Computed values

Compound  Space group  Method  Result  expt.
NaCl  #136  DFT-PBEsol  static εr 3.7  NaCl (halite, Fm-3m): static permittivity = 5.9 (at 1 MHz)
LiFe2IO6  #146  DFT-r2SCAN  average volume per atom 11.4 Å^3/atom  -
HgZn5S4Se2  #156  DFT-PBEsol  calculated band gap Eg 0.84 eV  -
Rb2CuAgZn2Se4  #12  MACE-MPA-0+D3(BJ) (machine-learned potential)  average volume per atom 26.3 Å^3/atom  -